First-principles data

ZnO (hexagonal, P63mc) with 6.25% Ga occupancy on the Zn site (2.6×10²¹ cm⁻³), periodic charge-neutral doping, pristine r2SCAN lattice constants, SOC not included; HSE06 on r²SCAN geometries (remark: not checked against measurements); E<sub>F</sub> − E<sub>C</sub> 1.841 eV
R3m InGaZnO<sub>4</sub> with 2.78% of the O atoms replaced by H (1.4×10²¹ cm⁻³), crystal with Ga and Zn in separate layers, periodic array of neutral dopants, site beside 1 Ga and 3 Zn, at the undoped r2SCAN lattice, site symmetry m, no spin-orbit coupling; LAK on r²SCAN geometries (remark: not checked against measurements); penetration of the Fermi level into the rigid conduction band of the undoped host filled with as many electrons 1.309 eV; DOS at the Fermi level in the rigid-band approximation (undoped host, same electron density) 2.1e+21 per eV per cm³